Calculated properties

chalcopyrite ZnSiP2 in I-42d by a fit to the RPA's screening (on r²SCAN's bands) -> inverse range of the screening 1.27 Å⁻¹
Al(OH)F₂ in #141 by r²SCAN+rVV10 -> density 2.33 g/cm³, energy above competing phases 26 meV/atom, cohesive energy 5.10 eV/atom
lead titanate in #148 by r²SCAN+rVV10 -> net magnetic moment 0.00 μB/atom
CsGaO2 in Fd-3m by DD-r²SCANH with spin-orbit coupling -> calculated band gap 6.53 eV
Sr2(HSO4)2(SO4) in C2/c by r²SCAN+rVV10 -> volume 11.9 Å³/atom
cesium hexafluorostannate in #164 by HSE06 -> formation energy -2.86 eV/atom
manganese ferrite in #2 by r²SCAN+U -> density 5.03 g/cm³, energy above competing phases 49 meV/atom; vs lab value: MnFe2O4 (spinel, Fd-3m): density 4.87 g/cm³ (X-ray density)
Co₃NiAlSi₃ in #146 by r2SCAN -> formation energy -0.50 eV/atom
Na₅AuAs₂ in #166 by r2SCAN -> electronic permittivity by r2SCAN 7.45
WCrRe₂B₂ in #42 by r2SCAN -> formation energy -0.26 eV/atom
ScRh2Sn2 in P-3m1 by r2SCAN -> bulk modulus 134 GPa
LuMoCS in #59 by PBE -> volume 14.9 Å³/atom
Rh3Ga in P63/mmc by PBE -> formation energy -0.28 eV/atom
Rb2KLuBr6 in P21/c by r²SCAN+rVV10 -> net magnetic moment 0.00 μB/atom
Ca₂MnGaO₅ in #46 by r2SCAN -> net magnetic moment 0.44 μB/atom
MgMn₆Si₆ in #191 by r2SCAN -> net magnetic moment 0.00 μB/atom